DFT results

[r2SCAN+rVV10] O-covered W(110) (0.50 ML, threefold sites, 2×1), surface W atom (bonded to O and 10 W, and to N of the adsorbate; 1.0 Å below the adsorbate-free surface's top heavy atom) beside the adsorbed product of the step SiMe3(NMe2) → SiMe3* + NMe2*, coverage 0.88 × 10¹⁴ cm⁻² (remark: the product may have lower forms): bond length W-O = 2.08 Å, shortest bond length W-W = 2.62 Å, longest bond length W-W = 3.24 Å, bond length W-N (to the adsorbate) = 2.16 Å